Calculated properties

* vacancy-compensated Co-doped Pca2₁ Hf0.5Zr0.5O2, Co on 3.12% of cation sites and vacancies on 1.56% of O sites, zero stress, one Zr16Hf15CoO63 SQS supercell, best unconstrained minimum-energy path found for switching 32 f.u.: HSE06 on r2SCAN+rVV10 geometries calculated VBM–CBM gap (at the transition state) 4.7 eV
* substrate-free HfO2 film with a thickness of 8 cation layers, cut parallel to the (011) plane of the polar Pca21 crystal, polar axis c, in-plane lattice relaxed, with areas as cut, with 1 × (OH⁻ added on the positive face and H⁺ added on the negative face) per 37 Å² cell: r2SCAN on r2SCAN+rVV10 geometries (remark: not checked against measurements; sensitive to the arrangement of H) vacuum level of the positively polarized surface relative to the negatively polarized surface 1.03 eV
* gaseous MoOCl: ωB97M-V//PBE0-D3(BJ) energy of the broken-symmetry doublet relative to the quartet 37.3 kJ/mol
* fluorinated monoclinic-phase ZrO2(-111) in a rearranged configuration with surface fluorine, at an adsorbed HF loading of 6.0/nm², A = 1.33 nm² per surface cell: HSE06//r2SCAN+rVV10 (remark: a rebuilt layer, which a real surface needn't reach) surface-modification-induced change in vacuum level relative to the electrostatic potential at the slab center -0.36 eV
* gas-phase dissociation NiF(acac) → Ni(acac) + F, acac: acetylacetonato: B2GP-PLYP-D3(BJ)//ωB97X-D3(BJ) (remark: not checked against measurements) energy required to break the bond at T = 0 K 4.18 eV
* O vacancy near the interface of HfO2/SiO2 on Si(001), 0.5 Å into the amorphous SiO2 from interface 2, the first interface of SiO2 with HfO2, at a site bonded to 2 Hf + 1 Si: TASK (remark: one site in one model; the defect moves or rebonds away from this site; the same calculation in HSE06 missed its lab check) (+2/0) charge transition level above the Si VBM 0.94 eV
* quartz (SiO2) (P3221, #154), pair made of N on the O site and B on the Si site, charge 0, spin 1, about C1 symmetry, nucleus: O with 1 B at 1.43 Å and 1 Si at 1.61 Å, 2.34 Å from the atom with the most spin: r2SCAN on HSE06 geometries (remark: the ground state is unsure; HSE06, which gave the structure, may spread the hole too far) quadrupolar coupling constant χ of oxygen-17 -5.48 MHz, net spin within the atom's Voronoi cell 0.123 electrons
* polar orthorhombic (Pca21) ZrO2 with Lu on 12.5% of the cation sites and Ta on 12.5% of the cation sites, zero stress, single Zr24Lu4Ta4O64 SQS, homogeneous polarization switching via Pbcm, O ions crossing the cation planes: DFT-r2SCAN (remark: the same calculation in r2SCAN+rVV10 missed its lab check; real films switch at far lower fields) intrinsic coercive field for forward switching, from the steepest slope of the energy path 15.7 MV/cm, intrinsic switching field from the maximum slope of the energy path, backward 16.1 MV/cm